First-principles data

Within DFT (r2SCAN), Ar diffusion along the coincidence interface of Ru(0001) with Ti-terminated TiN(111) (matched at 16:13 surface cells, rotated by 13.9°, TiN strained by 0.3% and 0.3%) (remark: this method missed its lab check; an idealized interface) is found to have a segregation energy from its most stable site in bulk Ru (negative if bound) of -1.87 eV.